## zirconium niobium arsenide ZrNbAs (No. 62)
r2SCAN results
spectral reflectance R(λ) at 450 nm: 49 %
spectral reflectance R(λ) at 550 nm: 54 %
spectral reflectance R(λ) at 633 nm: 54 %
spectral reflectance R(λ) at 650 nm: 54 %